According to rev-vdW-DF2, the reaction Mo(Cp)* + H* → Mo* + CpH* on Si-terminated tetragonal MoSi2(112) (remark: this method missed its lab check; the saddle is only one stage's, and another may be higher; a much lower path may exist; DFT didn't follow the whole path) has an activation barrier from the separately adsorbed reactants of 2.93 eV.
At the r²SCAN + Boltzmann transport with a constant relaxation time level, δ-Al3Pd2 (r2SCAN structure) (remark: this method missed its lab check on Hall coefficients for a constant mean free path) shows an ordinary weak-field Hall coefficient at 295 K (negative if electron-like) (field along a) of 2.92 ×10⁻¹⁰ m³/C, an ordinary weak-field Hall coefficient at 295 K (negative if electron-like) (field along c) of 3.94 ×10⁻¹⁰ m³/C and an ordinary weak-field Hall coefficient at 295 K (negative if electron-like) (averaged over directions) of 3.26 ×10⁻¹⁰ m³/C.
At the CCSD(T)//ωB97X-D3(BJ) level, gaseous Fe(CO)2 (name: dicarbonyliron) (remark: not checked against measurements; a large triples correction; spin-contaminated) shows a vertical ionization energy of 6.75 eV.
At the ωB97X-D3(BJ) level, gaseous RhCp(CO)(py) (name: carbonyl(cyclopentadienyl)(pyridine)rhodium) shows a zero-point energy of 5.030 eV.
At the r2SCAN level, the Σ27 (115)[1-10] symmetric tilt grain boundary in CsCl-type IrAl shows a radius of the largest interstitial hole, to the nearest nucleus of 2.13 Å.
At the r²SCAN+rVV10 level, missing O atom near the interface of amorphous Al2O3 with amorphous InGaZnO4 (2.4 Å into the amorphous InGaZnO4 from interface 1, total charge 0, reaction: the O vacancy + H2 → 2 H on its cations) (remark: one path at one site in one model; the H2 is bound to the site; may include a change elsewhere in the stack; not checked against measurements) shows an energy of the transition state relative to the neutral site alone and H2 in the gas of 0.94 eV and an energy of the final state relative to the neutral site alone and H2 in the gas of -0.58 eV.
According to scalar-relativistic MP2, a two-atom system of uncharged C and W in free space (lowest electronic state found, relative to the separate atoms) (remark: not checked against measurements; lacks spin-orbit coupling, which matters here) has an interaction energy (1.4 Å apart) of -2.298 eV and an interaction energy (1.5 Å apart) of -4.566 eV.
According to r²SCAN + T-matrix and Boltzmann transport, zinc at an interstitial site in 4H-silicon carbide [P63mc, No. 186] (4H polytype, charge +2, no free-carrier scattering, 1e20 defects/cm³) (remark: this method missed its lab check on dopants that give free carriers; the defect's scattering is probably a little low) has a mean phonon-defect scattering rate from the force-constant change alone (2 THz) of 0.082 ns⁻¹, a mean phonon-defect scattering rate from the force-constant change alone (3 THz) of 0.47 ns⁻¹, a mean phonon-defect scattering rate from the force-constant change alone (4 THz) of 1.8 ns⁻¹, a mean phonon-defect scattering rate from the force-constant change alone (6 THz) of 14 ns⁻¹, a mean phonon-defect scattering rate from the force-constant change alone (8 THz) of 89 ns⁻¹ and a mean phonon-defect scattering rate from the force-constant change alone (12 THz) of 170 ns⁻¹.
According to rev-vdW-DF2//r²SCAN+rVV10, the etch step *IrF4 + *F → IrF5(g) (the Ir is an adatom, and takes F from the terrace) on Ir(111) with 3.9 F per nm² on its terrace (1.02 nm² cell) (remark: not checked against measurements; the open-shell product is less sure) has a reaction energy (to the separated products) of 3.50 eV, a desorption energy of the gaseous product of 3.22 eV and a desorption energy of the gaseous product (from its lowest adsorbed form found) of 3.28 eV.
At the ωB97X-D3(BJ) level, gaseous WH2Cl3 (name: trichlorodihydridotungsten) (remark: a structure keeps a stray imaginary mode) shows a zero-point energy of 0.503 eV and a highest harmonic wavenumber of 2154 cm-1.
According to r2SCAN, iron at an interstitial site in β-silicon nitride (net spin 3 μB at charge -1 and 2 μB at charge -2, in a metastable form at charge -1) (remark: a lower electronic state was found; such values missed their lab check) has an emission width at 0 K (hole capture at charge -2) of 0.59 eV.
At the detailed balance with unit sticking on rev-vdW-DF2 level, CH3F adsorbed on the Al-terminated RuAl(100) surface (remark: this method missed its lab check on binding energies) shows a log10 of the desorption rate constant in s⁻¹ (200 °C) of 12.0, a log10 of the desorption rate constant in s⁻¹ (300 °C) of 12.4 and a log10 of the desorption rate constant in s⁻¹ (400 °C) of 12.6.